DFT-r2SCAN predicts that a neutral N vacancy defect in PtCa₂N₂ in Immm has a change in net spin moment caused by a single vacancy of 0.72 μ_B.

r²SCAN+U predicts that a neutral O vacancy in Li2CuCo2O6 in C2/m has a change in net spin moment caused by a single vacancy of 2 μ_B.

DFT-r2SCAN predicts that a neutral N vacancy in InHf4N3 in P63/mmc has a change in net spin moment caused by a single vacancy of 0.00 μ_B.

DFT-r2SCAN predicts that a neutral Cu vacancy defect in ZrCu₄Te₄ in I4̄2m has a change in net spin moment caused by a single vacancy of 0.00 μ_B.

r²SCAN+U predicts that a neutral O vacancy defect in Ti₃Pb₄TeO₁₃ in R3m has a change in net spin moment caused by a single vacancy of 0.00 μ_B.

DFT-r2SCAN predicts that a neutral Cr vacancy defect in Cr₂NiS₄ in C2/m has a change in net spin moment caused by a single vacancy of 2.9 μ_B.

DFT-r2SCAN gives a neutral N vacancy defect in TaLaN₃ in P2₁/c a change in net spin moment caused by a single vacancy of 0.00 μ_B.

DFT-r2SCAN predicts that a neutral S vacancy in NaAsS2 in R-3 has a change in net spin moment caused by a single vacancy of 0.00 μ_B.